First-principles data

- near-interface Se vacancy in the amorphous Al2O3/monolayer WSe2 stack, 1.6 Å from interface 1, on the WSe2 monolayer side: TASK (remark: one site in one model; shallow levels aren't counted; includes a wider rearrangement of the stack) thermodynamically stable charge state for a Fermi energy at the VBM of single-layer WSe2 0.00 e, energetically favored charge state for a Fermi energy at the bottom of the conduction band of single-layer WSe2 -1 e